Calculated properties

[r2SCAN + SOC] GaGeS (R-3m) (remark: The undoped crystal's own electrons and holes change the coefficient by 10 μV/K or more up to 10¹⁸ per cm³ at 600 K and up to 10¹⁹ at 900 K, and the second set's often at heavier doping and lower temperature too. Those values, of which some even have their sign reversed, hang on the gap, and on giving electrons and holes the same relaxation time. r2SCAN usually makes a gap too narrow. HSE06 gives these bands a gap of 0.67 eV): carrier concentration n = p in the undoped material at 300 K = 8.9e+15 cm^-3, carrier concentration n = p in the undoped material at 600 K = 5.9e+17 cm^-3, carrier concentration n = p in the undoped material at 900 K = 3.3e+18 cm^-3
[DFT-r2SCAN] sodium cadmium orthophosphate (NaCdPO₄) (Pnma): Fröhlich α (electrons) = 2.36, Eb (electron polaron) = 134 meV, effective mass of the electron polaron = 0.71 m_0, average LO phonon energy = 55 meV
[DFT-r2SCAN] In₃Mg (Pm3̄m): ωp = 8.7 eV, ⟨v_F²⟩^(1/2) = 1.49 ×10⁶ m/s, N(EF) for both spins = 0.32 per eV per atom, Eliashberg coupling constant λ = 0.58, λtr = 0.53, λtr-weighted median phonon energy = 7.3 meV
[DFT-r2SCAN] Ta₂BaF₁₂ (P1) (remark: signs depend on the cell's orientation): piezoelectric tensor component e21 = 0.03 C/m2, piezoelectric tensor component e22 = 0.07 C/m2, piezoelectric tensor component e23 = -0.17 C/m2, piezoelectric tensor component e24 = -0.03 C/m2, piezoelectric tensor component e25 = -0.10 C/m2, piezoelectric tensor component e26 = -0.06 C/m2